First-principles data

Calculations on a Zn atom (bonded to 4 O; 2.25 Å from the defect) at interstitial H (charge -1; as H on metal; nearest metals In at 1.8 Å, In at 1.9 Å, Zn at 2.2 Å, Zn at 3.5 Å and In at 3.5 Å) in amorphous indium-zinc oxide (5:1 In:Zn) with r²SCAN (remark: such values missed their lab check; a learned potential made the glass; usually not the lowest form at this charge) yield a quadrupole coupling C_Q of ⁶⁷Zn of 21.3 MHz and a field-gradient asymmetry η of 0.39.

Calculations on a Zn atom (bonded to 3 O; to 4 O without the defect; 3.94 Å from the defect) at an O vacancy (charge +2; the missing O was bonded to 3 Zn; nearest metals Zn at 2.1 Å, Zn at 2.7 Å, Zn at 2.7 Å, Ga at 3.2 Å and Zn at 3.3 Å) in amorphous gallium-zinc oxide (1:2 Ga:Zn) with HSE06 on r²SCAN geometries (remark: such values missed their lab check; a learned potential made the glass; includes a lasting rearrangement of the glass) yield a quadrupole coupling C_Q of ⁶⁷Zn of 48.7 MHz.

With LAK on r²SCAN geometries, we obtain for a Zn atom (bonded to 4 O; 3.80 Å from the defect) at interstitial H (charge -1; as H on metal; nearest metals Zn at 1.6 Å, Zn at 1.8 Å, Ga at 3.1 Å, Ga at 3.2 Å and Zn at 3.3 Å) in amorphous gallium-zinc oxide (1:1 Ga:Zn) (remark: such values missed their lab check; a learned potential made the glass; usually not the lowest form at this charge) a quadrupole coupling C_Q of ⁶⁷Zn of 22.4 MHz.

With HSE06 on r²SCAN geometries, we obtain for a Zn atom (bonded to 4 O; 2.13 Å from the defect) at an O vacancy with one H 2.5 Å away (charge -1; as H on metal; the missing O was bonded to 1 In and 3 Zn; the metals nearest to the vacant site are Zn at 1.5 Å, Zn at 1.7 Å, In at 2.1 Å, Zn at 2.1 Å and Zn at 3.1 Å) in amorphous In-Zn oxide (In:Zn = 1:3) (remark: such values missed their lab check; a learned potential made the glass; it may ionize in a larger cell; metals trap two of the electrons, and in HSE06 such forms are almost never as stable as charge +1) a quadrupole coupling C_Q of ⁶⁷Zn of 20.8 MHz.

With r²SCAN, we obtain for a Zn atom (bonded to 4 O at 1.97 to 2.09 Å) in amorphous gallium-zinc oxide (5:1 Ga:Zn) (sample 8, generated by quenching, no defect introduced) (remark: such values missed their lab check; a learned potential made the glass) a quadrupole coupling C_Q of ⁶⁷Zn of 23.2 MHz and a field-gradient asymmetry η of 0.20.

With r²SCAN, we obtain for a Zn atom (bonded to 4 O; 3.90 Å from the defect) at interstitial H (charge -1; as a hydroxyl; nearest metals Zn at 2.3 Å, Zn at 2.5 Å, Zn at 2.5 Å, Zn at 2.5 Å and In at 2.8 Å) in amorphous In-Zn oxide (In:Zn = 1:5) (remark: such values missed their lab check; a learned potential made the glass; it may ionize in a larger cell; metals trap two of the electrons, and in HSE06 such forms are almost never as stable as charge +1; includes a lasting rearrangement of the glass) a quadrupole coupling C_Q of ⁶⁷Zn of 15.4 MHz and a field-gradient asymmetry η of 0.27.

With r²SCAN, we obtain for a Zn atom (bonded to 5 O at 1.99 to 2.25 Å) in amorphous indium gallium zinc oxide with an atomic ratio of In:Ga:Zn = 1:1:4 (sample 6, generated by quenching, no defect introduced) (remark: such values missed their lab check; a learned potential made the glass) a quadrupole coupling C_Q of ⁶⁷Zn of -11.4 MHz and a field-gradient asymmetry η of 0.54.

With r²SCAN, we obtain for a Zn atom (bonded to 4 O at 1.89 to 2.07 Å) in amorphous In-Ga-Zn oxide (In:Ga:Zn = 5:1:6) (defect-free, quenched sample 7) (remark: such values missed their lab check; a learned potential made the glass) a quadrupole coupling C_Q of ⁶⁷Zn of -17.7 MHz and a field-gradient asymmetry η of 0.77.